Calculated properties

Formula, Symmetry, Case, Theory, Remark, Result
BiCd2Ag3O6, C2/m, "point defect H(O) (site 2 of 2), sublattice concentration 1/18", GGA-PBEsol, "doubtful: the average over energy may be far from the value at the Fermi level itself, and can even change the other way", density of electronic states g(E) within roughly 0.4 eV on either side of the Fermi level 0.151 states/eV per atom
Zr4P3S, R-3m, "point defect V(P)× (site 2 of 2), 32-atom supercell", GGA-PBEsol, -, density of electronic states g(E) within roughly 0.4 eV on either side of the Fermi level 0.515 states/eV per atom
V2ZrHfC3N, P2/m, -, PBEsol+DMFT, -, maximum long-time d-shell magnetic moment in the paramagnetic phase 0.177 μB; largest instantaneous d-electron local moment 1.764 μB; mass enhancement factor 1.221
Al2PtCo, P4/mmm, -, PET-OMat-S (machine-learned potential), -, compression modulus 178 GPa
Ga2Ni2ScLa(10-10) surface, P-3m1, 7.4-Å-thick slab, r2SCAN+rVV10, "doubtful: the cells may differ in a second way, such as a distortion that only some of them made, so their differences needn't come from the stated change", E_vac − E_F 3.17 eV
YHf5N6, C2/m, "neutral N interstitial, 36-atom cell, from the pure elements", optB88-vdW, doubtful: it includes the strain energy of another functional's geometry, energy of formation 1.95 eV
stannite ZnCu2GeSe4, -, "point defect Ru(Cu), sublattice concentration 1/8", HSE06, doubtful: it includes the strain energy of another functional's geometry, energy of substitution 1.86 eV
Ti3HfBr10I2, Cm, -, r²SCAN, doubtful, density of electronic states g(E) within roughly 0.4 eV on either side of the Fermi level 0.335 states/eV per atom; spin polarization near E_F 33.34 %; maximum local spin moment 1.093 μB
Au2CuRuLa4, Pmm2, -, HSE06, -, calculated band gap 0.00 eV
MoNbS3Se, Pm, "ultrathin sheet, N = 4 layers", r2SCAN+D3(BJ), -, density of electronic states g(E) within roughly 0.2 eV on either side of the Fermi level 0.522 states/eV per atom
FeLaO3, Imma, "point defect V(Fe)×, 40-atom supercell", r²SCAN, -, density of electronic states g(E) within roughly 0.4 eV on either side of the Fermi level 0.211 states/eV per atom; spin polarization near E_F -1.16 %; net magnetic moment of the simulation cell (spin only) 31.5 μB; maximum local spin moment 3.891 μB
YCaSe2, R-3m, "point defect Cl(Se), sublattice concentration 1/14", r2SCAN+D3(BJ), -, energy of substitution 1.10 eV
fcc Cu, -, "point defect Mn(Cu), 12.5% Mn doping", SCAN+rVV10, -, density of electronic states g(E) within roughly 0.4 eV on either side of the Fermi level 0.329 states/eV per atom; spin polarization near E_F -11.63 %; net magnetic moment of the simulation cell (spin only) 4.198 μB; maximum local spin moment 3.998 μB
Pt4S6SeTe, P3m1, -, BEEF-vdW, -, density of electronic states g(E) within roughly 0.4 eV on either side of the Fermi level 0.213 states/eV per atom
Al5V(10-10) surface, P6322, 8.4-Å-thick slab, HSE06, -, density of electronic states g(E) within roughly 0.2 eV on either side of the Fermi level 0.328 states/eV per atom; spin polarization near E_F -21.03 %; maximum local spin moment 2.587 μB
CuNiV2, P4/mmm, -, LDA, -, density of electronic states g(E) within roughly 0.2 eV on either side of the Fermi level 0.990 states/eV per atom; Fermi-surface average of v_F 3.319 10⁵ m/s
WNb3Ta4, P4/mmm, "point defect V(Ta)× (14-fold site), 32-atom supercell", r²SCAN, -, average outward movement of the atoms coordinating the defect site -0.025 Å; maximum host-atom displacement Δr_max 0.095 Å
Mo2NbTa4, Cmmm, -, OFR2, -, density of electronic states g(E) within roughly 0.4 eV on either side of the Fermi level 0.897 states/eV per atom; mixing enthalpy with respect to P6/mmm Ta4Nb3 and P6/mmm Ta4Mo3 -5.139 meV per atom
Y2CaSe4(110) surface, Imma, 14.5-Å-thick slab, HSE06, -, mean nearest-neighbor separation 2.827 Å; geometric slab thickness excluding atomic radii 12.99 Å; minimum interatomic distance 2.759 Å
MgLa2Ni4Ge3, P-4m2, "neutral Ge interstitial, 30-atom cell, from the pure elements", r²SCAN, doubtful: a label or description may not fit the structure that was computed, energy of formation 1.07 eV
PrNi5, P6/mmm, -, TASK, -, total magnetic moment per atom 0.05 μ_B/atom
Si2N2O, Cmc21, "point defect Mn(Si), sublattice concentration 1/16", HSE06, -, lattice parameter a 8.948 Å; lattice parameter b 5.505 Å; lattice parameter c 4.867 Å; average distance from the dopant site to its 4 nearest neighbors 1.817 Å; change in cell volume per atom 0.809 %
BiFr2F6(10-10) surface, P-3m1, 11.4-Å-thick slab, r²SCAN, -, mean nearest-neighbor separation 2.349 Å; geometric slab thickness excluding atomic radii 9.206 Å; minimum interatomic distance 2.109 Å
ZnCd4Te5, I-4, -, PET-OMAD-S (machine-learned potential), -, polycrystalline shear modulus in the Voigt-Reuss-Hill approximation 15.71 GPa; Young's modulus (Voigt–Reuss–Hill average) 41.84 GPa; stiffness matrix element C11 58.64 GPa; stiffness matrix element C12 30.87 GPa; stiffness matrix element C13 35.04 GPa; stiffness matrix element C33 54.19 GPa